Computed values

WC run on Ga4BiSb3 (space group P-43m, no. 215) (remark: doubtful: it includes the strain energy of another functional's geometry) finished: energy of mixing from GaSb and GaBi in the F-43m structure = 5.525 meV/atom